Calculated properties

Within hybrid DFT (HSE06), Cu<sub>2</sub>CdSiO<sub>4</sub> [C2/m] is found to have an atomic volume of 11.6 Å³ per atom. In<sub>3</sub>P<sub>2</sub>As [P-3m1] (+1% uniaxial strain along [0001]) was studied in DFT (PBEsol), where its atomic volume equals 21.1 Å³ per atom. Within PET-OMAD-S (machine-learned potential), BaInSnH [P3m1] is found to have a formation energy from the elements of -0.50 eV atom⁻¹. Within rVV10, ordered ZrS<sub>0.5</sub>Se<sub>0.5</sub>Te [P3m1] is found to have a compression modulus of 32 GPa. Pb6S2Se3Te [P2/m] was studied in MACE-MPA-0 (machine-learned potential), where its Hill-averaged shear modulus G<sub>H</sub> equals 22.01 GPa, its Hill-averaged Young's modulus equals 56.59 GPa, its VRH Poisson's ratio equals 0.285, its longitudinal sound speed in the polycrystalline material equals 3.088 km s⁻¹, its shear sound speed (polycrystalline) equals 1.692 km s⁻¹ and its Debye temperature Θ<sub>D</sub> from the average sound velocity equals 180.6 K. Within rev-vdW-DF2, MoPt2-type WPt<sub>2</sub> (at 12 GPa) is found to have a frequency of the lowest Γ-point optical mode (negative values denote imaginary frequencies) of 117.8 cm^-1. InAs [P6<sub>3</sub>/mmc] was studied in PBEsol+D3(BJ), where its theoretical band-gap energy equals 0.00 eV. Experimentally, InAs (phase not stated) has a band gap of 0.36 eV (300 K, thermal band gap). GaVO<sub>4</sub> [Cmcm] was studied in PET-OMAD-S (machine-learned potential), where its compression modulus equals 99 GPa. CaO3 [Aea2] (+1.5% biaxial strain in the (001) plane) was studied in DFT (PBEsol), where its static relative permittivity equals 9.9. Within DFT-LDA, PbTi<sub>2</sub>SnO<sub>6</sub> [Amm2] (+2.4% biaxial strain in the (001) plane) (remark: doubtful: it relaxed to a cell whose proportions differ from the given one's by over 8%) is found to have a strain energy of 7.040 meV per atom and an average of the two in-plane principal stresses (tension taken as positive) of 4.316 GPa. Al4HfZrN4 [P2/m] was studied in HSE06+D3(BJ), where its atomic volume equals 11.1 Å³ per atom. Within DFT (PBEsol), Nb2IrPt5 [I4/mmm] (-2% uniaxial strain along [100]) is found to have an atomic volume of 15.2 Å³ per atom. Pb<sub>3</sub>CdS<sub>4</sub> [R-3m] was studied in DFT (PBEsol), where its elastic tensor component C<sub>13</sub> equals 51.16 GPa, its elastic tensor component C<sub>33</sub> equals 92.86 GPa, its elastic tensor component C<sub>44</sub> equals 35.25 GPa, its VRH Poisson's ratio equals 0.321, its longitudinal sound speed in the polycrystalline material equals 3.682 km s⁻¹ and its shear sound speed (polycrystalline) equals 1.889 km s⁻¹. Within DD-r2SCANH, KAlS<sub>2</sub> [R-3m] is found to have a theoretical minimum direct band gap of 4.847 eV. Within hybrid DFT (HSE06), ScHfRuNi [F-43m] (remark: without LO-TO splitting) is found to have an ω<sub>max</sub>(Γ) of 250 cm^-1. WTi<sub>4</sub>C<sub>5</sub> [P-6m2] was studied in DFT (PBEsol), where its formation energy from the elements equals -0.22 eV atom⁻¹.